Formula  Symmetry  Case  Functional  Bulk modulus [GPa]  observed
Ga2AlP2Sb  Cm  -  PET-MAD-S 1.6 (machine-learned potential)  68  -
β-gallium(II) sulfide  P63/mmc  -  rev-vdW-DF2  35  bulk modulus 37 GPa
LaScCu2O4  C2/m  -  SevenNet-0 (machine-learned potential)  105  -
ordered AlSb0.5As0.5  Pmn21  -  MACE-MPA-0 (machine-learned potential)  62  -
ZrSSe  P3m1  -  DFT (LDA)  44  -
Sn2PbSeTe2  P3m1  -  DFT-PBEsol  49  -
NaCuSe  P4/nmm  -  DFT-PBEsol  46  -
copper (Cu)  -  -  DFT (LDA)  202  bulk modulus 140 GPa (cold-drawn)
Cd3SeTe2  I-4m2  -  PBEsol+D3  50  -
La3TiO6  Pm  -  MACE-MPA-0 (machine-learned potential)  110  -
Cs2CuBiF6  P4/mmm  -  PET-MAD-S 1.6 (machine-learned potential)  36  -
bismuth-V  -  -  DFT-PBEsol  62  Bi (R-3m): bulk modulus 31.5 GPa (298 K, isothermal)
ordered TiSi0.5Ge0.5  C2/m  -  RPBE  114  -
ordered Mg1.5Zn0.5SiO4  R-3m  -  rigid-ion Morse (force field)  186  -
CdZn5O6  P3m1  at the lattice parameters of MgZn5O6  DFT-PBEsol  168  -
Mo2Ru3Ag3  Amm2  -  MACE-MPA-0 (machine-learned potential)  153  -